DFT results

NiSi2 deposited on InGaP2 (001) by r2SCAN with HSE06 band edges (remark: this method failed a lab check: a barrier's change between two contacts on one III–V crystal; this method failed a lab check: a barrier's change between two nitrides or other such compounds on Si or Ge) => electron barrier 1.15 eV, hole barrier 0.578 eV
P6222 NbGe2(0001) on P63/mmc WSe2(0001) by r2SCAN+rVV10 with HSE06 band edges (remark: this method failed a lab check: a barrier's change between two metals on one substrate) => electron barrier 0.481 eV, hole barrier 0.934 eV